YClBr2 (space group C2/m), Te substituting for Br, 1 in 16 by rVV10 -> net magnetic moment of the simulation cell (spin only) 1 Bohr magnetons, largest local spin magnetic moment μ$_{spin}$ 0.580 Bohr magnetons